DFT results

## HF adsorbed on GaN(10-10), with one F on each top Ga and one H on each top N, coverage 1.01 per nm², intact
r2SCAN+rVV10 results
E_def(surface): 0.08 eV
ΔE_def of the adsorbate: 0.02 eV
interaction energy of adsorbate and substrate frozen in their adsorbed geometries: -0.72 eV
nonlocal dispersion component of E_ads: -0.09 eV
change in zero-point energy upon adsorption: 0.08 eV
harmonic wavenumber of the highest-frequency adsorbate mode: 3607 cm⁻¹